First-principles data

DD-r2SCANH with spin-orbit coupling predicts that sulvanite Cu3NbTe4 [P-43m] has a calculated band gap E_g of 1.6 eV. hybrid DFT (HSE06) predicts that Rb2ZnO2 [Ibam, orthorhombic] has a calculated band gap E_g of 3.6 eV. hybrid DFT (HSE06) predicts that LaCdON [R-3m, rhombohedral] has a calculated band gap E_g of 1.8 eV. r2SCAN+rVV10 predicts that Ge4Se7F2 [C2, monoclinic] has a calculated band gap E_g of 1.9 eV. r2SCAN+rVV10 gives Tl3BaV5O15 [P-1] a calculated band gap E_g of 2.8 eV. hybrid DFT (HSE06) gives Ca3MnN3 [C2/m, monoclinic] a calculated band gap E_g of 0.2 eV. r2SCAN+rVV10 gives Sr3IrO6 [Pa-3, cubic] a calculated band gap E_g of 0.7 eV. hybrid DFT (HSE06) gives Be2Si3C4 [P-42m, tetragonal] a calculated band gap E_g of 2.2 eV.